With PBEsol on HSE06 geometries, we obtain for titanium on the hafnium site neighboring a hydrogen interstitial defect (Ti_Hf–H_i) in baddeleyite-type hafnium(IV) oxide (charge 0, spin 1/2, about C1 symmetry, nucleus: Hf with 7 O at 2.04 to 2.24 Å, 3.51 Å from the atom with the most spin) (remark: hardly checked against measurements for such a metal; the isotropic part lacks core polarization) an isotropic ¹⁷⁷Hf hyperfine coupling a of 6.01 MHz and an axial ¹⁷⁷Hf hyperfine coupling b (A∥ = a + 2b) of 0.14 MHz.